compound & symmetry & system & theory & remark & result \\
\hline
ordered Sc₀.₈Al₀.₁In₀.₁N & No. 83 & +1.5% shear deformation between [110] and [001] & GGA-PBEsol & - & hole mass (harmonic mean over directions) 0.411 m_e; energy relative to the unstrained cell 1.268 meV/atom; shear stress 2.447 GPa \\
SrZrN₂ & No. 166 & -0.8% biaxial strain parallel to (0001) & BLYP & - & energy relative to the unstrained cell 2.099 meV/atom; mean in-plane stress, positive in tension -2.775 GPa \\
Si2CGe & P3m1 & - & GGA-PBE & - & energy of formation 0.35 eV/atom \\
cubic Ca₃PCl₃ & - & +3.6% shear deformation between [110] and [001] & PET-OMAD-S+D3(BJ) (machine-learned potential) & - & energy relative to the unstrained cell 2.179 meV/atom; shear stress 0.791 GPa \\
NiZnSe₂ & No. 166 & -0.8% biaxial strain parallel to (0001) & PET-OMat-S (machine-learned potential) & without LO-TO splitting & top optical phonon 206 cm-1 \\
ZrVN₂ & No. 166 & - & GGA-PBEsol & - & volume 10.1 Å³/atom \\
ferroelectric orthorhombic hafnium dioxide & - & at 2.5 gigapascals & r²SCAN & - & longest distance from O to its first shell of neighbours 2.214 Å; change in volume -1.056 % \\
ordered In₀.₈Ga₀.₂P₀.₈As₀.₂ & No. 8 & - & GLLB-SC & - & mean electron mass 0.07 m_e \\